Formula & Space group & System & Method & Enthalpy of formation [eV per atom] & experiment \\
\hline
InAlTe$_{3}$ & Cc & - & DFT (r2SCAN) & -0.50 & - \\
BaMg$_{2}$P$_{2}$ & P$\bar{3}$m1 & - & r²SCAN+rVV10 & -1.13 & - \\
Fe3Pd4 & C2/m & - & DFT (r2SCAN) & -0.10 & - \\
SbO(AsO$_{4}$) & P2$_{1}$2$_{1}$2$_{1}$ & - & DFT (r2SCAN) & -1.39 & - \\
BiCuP$_{2}$Te$_{6}$ & R$\bar{3}$ & - & r²SCAN+rVV10 & 0.01 & - \\
BiSbTe & Pnma & - & hybrid DFT (HSE06) & -0.08 & - \\
thorium oxide (ThO$_{2}$) & Fm$\bar{3}$m & - & DFT (r2SCAN) & -4.20 & formation enthalpy = -293.2 kcal/mol (face-centered cubic, 298 K) \\
Cu6TaNbS8 & P-4m2 & - & DFT (r2SCAN) & -0.72 & - \\
Sr$_{2}$PdSn$_{3}$ & P3m1 & spin-restricted & DFT (r2SCAN) & -0.66 & - \\
CuInTeS & I2$_{1}$2$_{1}$2$_{1}$ & - & DFT (r2SCAN) & -0.45 & - \\
Pt$_{2}$MnAl & I4/mmm & - & DFT (r2SCAN) & -0.89 & - \\
Mg$_{30}$ZnMnO$_{32}$ & P4/mmm & - & r²SCAN+U & -2.96 & - \\
Y$_{2}$Tc$_{3}$Os & P6$_{3}$/mmc & - & DFT (r2SCAN) & -0.24 & - \\
ZrSi2-type hafnium digermanide & - & - & DFT (r2SCAN) & -0.49 & - \\
Nd$_{2}$MnPtO$_{6}$ & P2$_{1}$/c & - & r²SCAN+U & -2.59 & - \\
ordered HgTe$_{0.75}$S$_{0.25}$ & P$\bar{4}$m2 & - & DFT (r2SCAN) & -0.18 & - \\
DyPt8P2 & C2/m & - & DFT (r2SCAN) & -0.72 & - \\
Ca3UO6 & R-3 & - & hybrid DFT (HSE06) & -3.30 & Ca3UO6 (phase not stated): formation enthalpy = -3305.4 kJ/mol (298.15 K, solution calorimetry) \\
strontium pyrotantalate (Sr$_{2}$Ta$_{2}$O$_{7}$) & C2/m & - & DFT (r2SCAN) & -3.22 & - \\
Cu$_{2}$HfSe$_{3}$ & C2/m & - & DFT (r2SCAN) & -0.86 & - \\
LiYPtSn & F$\bar{4}$3m & - & r²SCAN+rVV10 & -1.00 & - \\
Pr$_{5}$Bi$_{4}$Te & I4/m & - & rev-vdW-DF2 & -1.12 & - \\
AgZnGaSe3 & Cc & - & DFT (r2SCAN) & -0.63 & - \\
NaHg$_{7}$ & Fm$\bar{3}$m & - & DFT (r2SCAN) & -0.10 & - \\
Er2Mg2Rh & I4/mmm & - & DFT (r2SCAN) & -0.46 & - \\
RbY(SeO3)2 & Pnma & - & DFT (r2SCAN) & -1.94 & - \\
Pd$_{3}$PtIn$_{4}$ & Im$\bar{3}$m & - & DFT (r2SCAN) & -0.55 & - \\
nitrosyl bromide (NOBr) & Pnma & - & optB86b-vdW & -0.01 & - \\
Cu$_{2}$HgSiSe$_{4}$ & I$\bar{4}$2m & - & r²SCAN+rVV10 & -0.34 & - \\
CaMg$_{5}$O$_{6}$ & C2/m & - & DFT (r2SCAN) & -2.95 & - \\
Pb$_{9}$TiO$_{11}$ & P4 & - & r²SCAN+rVV10 & -1.52 & - \\
YMgPd & P$\bar{6}$2m & - & DFT (r2SCAN) & -0.69 & - \\